{"formula": "cubic Ti₃Cu₃O", "sg": "Fd-3m, No. 227", "case": "point defect C_{O}, 1 in 4", "xc": "MACE-MPA-0 (machine-learned potential)", "ΔE_sub [eV]": 3.7}
{"formula": "filled skutterudite LaOs₄As₁₂", "xc": "optB88-vdW", "D(E) averaged from about 0.4 eV below to about 0.4 eV above EF [states/eV per atom]": 0.581}
{"formula": "tetragonal Pt₂CuAl", "sg": "P4/mmm, No. 123", "case": "point defect In_{Cu}, 8.33% In", "xc": "r2SCAN", "D(E) averaged from about 0.4 eV below to about 0.4 eV above EF [states/eV per atom]": 0.205}
{"formula": "Mg2RhSi", "sg": "P63/mmc", "case": "(10-10) surface, 10.8 Å film", "xc": "r²SCAN+SOC", "work function [eV]": 3.7}
{"formula": "monoclinic Ba₈RhPtAg₂", "sg": "P2/m, No. 10", "case": "point defect Rhᵢ×, 24-atom cell", "xc": "PBEsol", "D(E) averaged from about 0.4 eV below to about 0.4 eV above EF [states/eV per atom]": 0.614}
{"formula": "orthorhombic Cu₄In₂SnBi", "sg": "Pmm2, No. 25", "xc": "SG4", "D(E) averaged from about 0.4 eV below to about 0.4 eV above EF [states/eV per atom]": 0.315, "mixing energy relative to Cu₄Sn₃Bi and Cu₄In₃Bi in the Pmm2 structure [meV per atom]": -15.56}
{"formula": "trigonal Pt₇ZnCu", "sg": "P312, No. 149", "xc": "LDA", "D(E) averaged from about 0.4 eV below to about 0.4 eV above EF [states/eV per atom]": 0.868}
{"formula": "Ti2VAu", "sg": "Ama2", "xc": "HSE12s", "calculated band gap Eg [eV]": 0.0}